| Formula | Space group | Functional | Result |
|---|---|---|---|
| MnN$_{2}$Br$_{2}$ | C2/m | r2SCAN+rVV10 | Mn 3d electron count per atom (filled states) 5.3; Mn 3d-band center vs. VBM (occupied states) -2.33 eV; N 2p electron count per atom (filled states) 3.0; N 2p-band center vs. VBM (occupied states) -5.48 eV; Br 4p electron count per atom (filled states) 5.5; Br 4p-band center vs. VBM (occupied states) -2.57 eV |
| Pt$_{3}$B | Imm2 | r2SCAN | ε″ (interband, 0.5 eV) 58; ε″ (interband, 0.75 eV) 47; ε″ (interband, 1 eV) 41; ε″ (interband, 1.25 eV) 31; ε″ (interband, 1.5 eV) 25; ε″ (interband, 2 eV) 16 |
| CaCo2Ge2 | I4/mmm | r2SCAN | DOS(E$_{F}$) 0.35 per eV per atom |
| ZrTi$_{2}$Nb | P4/mmm | r2SCAN | Zr 4d electron count per atom (filled states) 3.2; DOS-weighted average of E − E$_{F}$ over occupied Zr 4d states -1.36 eV; Ti 3d electron count per atom (filled states) 2.8; DOS-weighted average of E − E$_{F}$ over occupied Ti 3d states -1.16 eV; Nb 4d electron count per atom (filled states) 4.5; DOS-weighted average of E − E$_{F}$ over occupied Nb 4d states -1.54 eV |
| K5NaBr6 | C2/m | r2SCAN+rVV10 | average QTAIM atomic volume of K 21.6 Å3; average QTAIM atomic volume of Na 10.5 Å3; average QTAIM atomic volume of Br 46.9 Å3 |
| Sr$_{3}$Mn$_{2}$IrO$_{9}$ | P$\bar{3}$m1 | r2SCAN+U | Mn 3d electron count per atom (filled states) 4.9; DOS-weighted average of E − E$_{F}$ over occupied Mn 3d states -4.09 eV; Ir 5d electron count per atom (filled states) 6.1; DOS-weighted average of E − E$_{F}$ over occupied Ir 5d states -5.67 eV; O 2p electron count per atom (filled states) 5.1; DOS-weighted average of E − E$_{F}$ over occupied O 2p states -3.64 eV |
| ScPdZnGa | F$\bar{4}$3m | r2SCAN | L* 75; CIELAB red-green coordinate a* 5; color parameter b* 14; metric chroma C*$_{ab}$ 15 |
| Mg$_{4}$RhPdGe$_{2}$ | P$\bar{6}$m2 | r2SCAN | electric field gradient V$_{zz}$ at Rh 2.97 ×10²¹ V/m²; rhodium electric field gradient (EFG) asymmetry parameter 0.00; electric field gradient V$_{zz}$ at Pd 5.21 ×10²¹ V/m²; palladium electric field gradient (EFG) asymmetry parameter 0.00; absolute value of the nuclear quadrupole coupling constant of palladium 83.1 MHz; highest ν$_{NQR}$(Pd) 24.9 MHz |
| Sc$_{5}$HfAu$_{6}$ | Immm | r2SCAN | bare plasma frequency ω$_{pl}$ 4.14 eV; r.m.s. Fermi speed 4.53 ×10⁵ m/s; ρ·λ 14.1 ×10⁻¹⁶ Ω m²; minimum unscreened plasma frequency 3.42 eV; largest principal value of ω$_{p}$ 4.55 eV; resistivity × MFP along the best axis 12.6 ×10⁻¹⁶ Ω m² |
| Pt4Zn7Ga | P-1 | r2SCAN | N(E$_{F}$) including spin-orbit coupling 0.26 per eV per atom |
| TaO(AsO$_{4}$) | P4/n | r2SCAN | O 2p electron count per atom (filled states) 4.9; O 2p-band center vs. VBM (occupied states) -2.39 eV |
| Ti$_{2}$AgZn$_{3}$ | P4/mmm | r2SCAN | elastic stiffness C11 193 GPa; elastic stiffness C12 56.3 GPa; elastic stiffness C13 88.3 GPa; elastic stiffness C33 157 GPa; elastic stiffness C44 83.1 GPa; elastic stiffness C66 33.0 GPa |
| sodium zinc arsenate | P6$_{3}$ | r2SCAN | average QTAIM atomic volume of Na 9.0 Å3; average QTAIM atomic volume of Zn 11.0 Å3; average QTAIM atomic volume of As 7.7 Å3; average QTAIM atomic volume of O 16.9 Å3 |
| La4Ge2Sb | I-42d | r2SCAN | average Bader charge of La 1.37 e; average Bader charge of Ge -1.89 e; average Bader charge of Sb -1.71 e |
| Pd2Pt3 | I4/mmm | r2SCAN | bulk modulus 230 GPa |
| iron orthotantalate | Cmm2 | r2SCAN+U | CBM effective mass 3.00 m0 |